LDA predicts that the (110) surface plane of Fe2CoNi [Pmmm] (d_slab = 8.1 Å) has a net moment of 1.84 μB/atom.